{"compound": "Cs2Zn3S4", "space_group": "Ibam", "system": "neutral Cs vacancy, 36-atom cell, from the pure elements", "method": "GGA-PBEsol", "E_form [eV]": 3.36}
{"compound": "BaSrMg2Si2", "space_group": "P4mm, #99", "system": "Sb_Si (site 2 of 2), 1 in 16", "method": "r²SCAN", "substitutional energy [eV]": -1.17}
{"compound": "MgHg2S3 (010) surface", "space_group": "Imm2, #44", "system": "12.3 Å film", "method": "revTPSS", "remark": "doubtful: it includes the strain energy of another functional's geometry", "surface energy per unit area [J m-2]": 0.18}
{"compound": "Pd2In", "space_group": "Pnma", "system": "(100) surface, 8.4 Å film", "method": "WC", "density of states N(E) averaged over approximately EF ± 0.2 eV [states/eV per atom]": 0.427}
{"compound": "Mg2SeTe (11-20) surface", "space_group": "R3m, #160", "system": "19.7 Å film", "method": "HSE", "average distance from each atom to its closest neighbor [Å]": 2.609, "extent of the slab's atomic coordinates along the surface normal [Å]": 18.33, "separation of the closest pair of atoms [Å]": 2.490}
{"compound": "ZrTi2SnSe8", "system": "neutral Se vacancy (next to 1 Sn and 2 Ti) in a sheet, 24-atom cell", "method": "HSE", "remark": "doubtful", "VBM depth below vacuum [eV]": 5.99}
{"compound": "SrPd2SnAs", "space_group": "Cmme, #67", "system": "Pb_As, 1 in 6", "method": "r2SCAN-L", "remark": "doubtful: it includes the strain energy of another functional's geometry", "substitutional energy [eV]": 0.74}
{"compound": "Ni3CuSn3", "space_group": "Cm", "method": "GGA-PBEsol", "lowest zone-centre optic mode frequency (negative when imaginary) [cm⁻¹]": 68.67}
{"compound": "RuIr3", "space_group": "R-3m", "method": "GGA-PBEsol", "density of states N(E) averaged over approximately EF ± 0.2 eV [states/eV per atom]": 0.899, "Fermi velocity averaged over the Fermi surface [10⁵ m/s]": 6.602}
{"compound": "RuWO5", "space_group": "Amm2, #38", "system": "Se_O (next to 2 Ru and 1 W), 1 in 20", "method": "r²SCAN", "remark": "doubtful: two programs disagree under PBEsol", "substitutional energy [eV]": 3.53}
{"compound": "V2OH2F2", "space_group": "C2/c, #15", "method": "LDA", "total magnetic moment per atom [Bohr magnetons per atom]": 0.57}
{"compound": "TlCdSb", "space_group": "Pnma", "system": "neutral Cd interstitial, 24-atom cell, from the pure elements", "method": "OFR2", "remark": "doubtful: it includes the strain energy of another functional's geometry", "E_form [eV]": 1.42}
{"compound": "Ce2In", "space_group": "P6_3/mmc, #194", "method": "HSE03", "density of states N(E) averaged over approximately EF ± 0.2 eV [states/eV per atom]": 0.596, "degree of spin polarisation around EF [%]": 35.43, "maximum spin magnetic moment on a single atom [μ_B]": 1.304}
{"compound": "WMoS3Se", "system": "As_S (site 2 of 3) in a sheet, 8.33% As", "method": "GGA-PBEsol", "remark": "doubtful", "net spin magnetisation per cell [μ_B]": 0.498, "maximum spin magnetic moment on a single atom [μ_B]": 0.092}
{"compound": "Pd2B", "space_group": "Pnnm", "system": "(010) surface, 5.1 Å film", "method": "HSE", "work function φ [eV]": 4.70}
{"compound": "Mg2Cd8S6TeSe3", "space_group": "Pm, #6", "method": "PET-OMAD-S (machine-learned potential)", "Voigt–Reuss–Hill shear modulus [GPa]": 15.01, "aggregate Young's modulus Y (VRH) [GPa]": 41.17, "highest Gamma-point phonon wavenumber of the calculated cell [cm⁻¹]": 315.9, "enthalpy of mixing ΔH_mix from the R3m end members MgCd4S3Se2 and MgCd4S3Te2 [meV per atom]": 4.916, "Poisson's ratio (Hill)": 0.371, "longitudinal acoustic velocity (polycrystalline average) [km/s]": 3.924}
{"compound": "Pd4Te (010) surface", "space_group": "Fdd2, #43", "system": "9.9 Å film", "method": "r²SCAN", "remark": "doubtful: it includes the strain energy of another functional's geometry", "surface energy per unit area [J m-2]": 1.14}
{"compound": "TiCoPtGa", "system": "slab cut parallel to the (100) plane, about 10 Å thick, with Pb for the outermost Ga", "method": "HSE", "work function φ [eV]": 4.25}
{"compound": "Ag8Sb", "space_group": "I4/mmm", "method": "PET-OMat-S (machine-learned potential)", "ΔHf [eV atom⁻¹]": 0.01}
{"compound": "Cd2ZnS3", "space_group": "P6_3mc, #186", "method": "HSE", "cell parameter a [Å]": 4.042, "cell length c [Å]": 19.98, "volumetric mass density [g/cm³]": 4.538, "average distance from each atom to its closest neighbor [Å]": 2.445, "separation of the closest pair of atoms [Å]": 2.343}
{"compound": "TiMnSb", "space_group": "P4/nmm, #129", "method": "r²SCAN", "density of states N(E) averaged over approximately EF ± 0.2 eV [states/eV per atom]": 0.491}
{"compound": "L12 Co3Pd", "method": "MACE-MPA-0 (machine-learned potential)", "Voigt–Reuss–Hill shear modulus [GPa]": 101.2, "aggregate Young's modulus Y (VRH) [GPa]": 257.4, "elastic stiffness coefficient c11 [GPa]": 282.4, "elastic stiffness coefficient c12 [GPa]": 141.2, "elastic stiffness coefficient c44 [GPa]": 128.7, "Poisson's ratio (Hill)": 0.272}
{"compound": "PdNi2", "space_group": "Immm, #71", "method": "MACE-MPA-0 (machine-learned potential)", "cell volume per atom [Å^3/atom]": 12.5}
{"compound": "Mg3PdCu", "space_group": "Cmcm, #63", "method": "MS-PBEl", "remark": "doubtful: it includes the strain energy of another functional's geometry", "ΔHf [eV atom⁻¹]": -0.35}